First-principles data

DFT (r2SCAN) gives monoclinic Y<sub>6</sub>SbP<sub>2</sub>S<sub>3</sub> (C2/m, No. 12) an a of 17.55 Å, a b-axis lattice constant of 4.028 Å, a lattice constant c of 8.087 Å and a lattice parameter β (conventional cell) of 102.8 degrees.

hybrid DFT (HSE06) gives an Al atom occupying a vanadium lattice site in orthorhombic InVO<sub>4</sub> (indium vanadate) (Cmcm, No. 63) (1 in every 6 substituted) an a of 5.708 Å, a b-axis lattice constant of 8.599 Å, a lattice constant c of 6.640 Å, an average distance from the dopant site to its 4 nearest neighbors of 1.765 Å and a relative change in mean atomic volume of -0.291 %.

DFT (r2SCAN) gives a Mo atom occupying a vanadium lattice site in cubic InVF<sub>3</sub> (Pm-3m, No. 221) (1 in every 6 substituted) an a of 4.196 Å and a relative change in mean atomic volume of 1.490 %.

DFT (r2SCAN) predicts that tetragonal Ga<sub>3</sub>RhSc<sub>4</sub> (P4/mmm, No. 123) has an a of 3.314 Å, a lattice constant c of 13.21 Å, a density of 5.630 g/cm³, an average nearest-neighbor distance of 2.855 Å and a shortest interatomic contact of 2.802 Å.

DFT (r2SCAN) gives Sn substituting for Zn in MgRhZn (I4mm) (1 in 9) an a of 3.128 Å, a lattice constant c of 9.367 Å, an average distance from the dopant site to its 14 nearest neighbors of 2.907 Å and a relative change in mean atomic volume of 2.511 %.

DFT (r2SCAN) predicts that monoclinic SnBa<sub>2</sub>Ge (P2<sub>1</sub>/m, No. 11) has an a of 6.727 Å, a b-axis lattice constant of 4.509 Å and a lattice constant c of 10.00 Å.

DFT (r2SCAN) gives Pd2P (Cmc21) an a of 3.324 Å, a b-axis lattice constant of 16.71 Å, a lattice constant c of 6.331 Å, a density of 9.211 g/cm³, an average nearest-neighbor distance of 2.383 Å and a mean P–neighbor distance (6 nearest neighbors) of 2.437 Å.

DFT (r2SCAN) gives V substituting for Cu in GeCu2O4 (Fddd) (1 in 8) an a of 7.992 Å, a b-axis lattice constant of 7.981 Å, a lattice constant c of 9.264 Å, an average distance from the dopant site to its 4 nearest neighbors of 1.976 Å and a relative change in mean atomic volume of -2.679 %.

DFT (r2SCAN) gives a Mo atom occupying a Ti lattice site in orthorhombic SnZn<sub>5</sub>Ti<sub>2</sub> (Pbam, No. 55) (1 in every 8 substituted) an a of 5.618 Å, a b-axis lattice constant of 11.20 Å, a lattice constant c of 3.931 Å, an average distance from the dopant site to its 12 nearest neighbors of 2.792 Å and a relative change in mean atomic volume of -0.621 %.

r²SCAN+rVV10 predicts that an As atom occupying a Te lattice site (site 3 of 6) in monoclinic Sc<sub>2</sub>Ge<sub>3</sub>Te<sub>6</sub> (Cm, No. 8) (1 in every 18 substituted) has an a of 7.051 Å, a b-axis lattice constant of 4.071 Å, a lattice constant c of 21.86 Å, an average distance from the dopant site to its 3 nearest neighbors of 2.601 Å and a relative change in mean atomic volume of -1.029 %.

DFT (r2SCAN) gives rhombohedral W<sub>2</sub>Ti<sub>2</sub>C<sub>3</sub> (R3m, No. 160) an a of 3.048 Å and a lattice constant c of 29.62 Å.

DFT (r2SCAN) predicts that Al6AsP5 (Cm) has an a of 6.742 Å, a b-axis lattice constant of 11.68 Å and a lattice constant c of 6.742 Å.

DFT (r2SCAN) gives Tl substituting for Al in SrRhAl4Si2 (P4/mmm) (1 in 16) an a of 4.230 Å, a lattice constant c of 8.360 Å, an average distance from the dopant site to its 9 nearest neighbors of 2.877 Å and a relative change in mean atomic volume of 1.811 %.

DFT (r2SCAN) predicts that a Li atom occupying an Al lattice site in cubic Al<sub>2</sub>Pd (Fm-3m, No. 225) (1 in every 32 substituted) has an a of 5.903 Å, an average distance from the dopant site to its 4 nearest neighbors of 2.591 Å and a relative change in mean atomic volume of 0.047 %.

DFT (r2SCAN) predicts that Cr substituting for Fe (site 4 of 4) in Fe4PtPd2Ni3 (P4mm) (25% Cr) has an a of 2.659 Å, an average distance from the dopant site to its 12 nearest neighbors of 2.559 Å and a relative change in mean atomic volume of 0.595 %.

DFT (r2SCAN) gives a Bi substitutional on Sn (site 1 of 2) in monoclinic Sn2PbMgTe4 (P2/m, #10) (site fraction 1/8) an a of 7.744 Å, a b-axis lattice constant of 4.471 Å, a lattice constant c of 7.784 Å and a relative change in mean atomic volume of 0.207 %.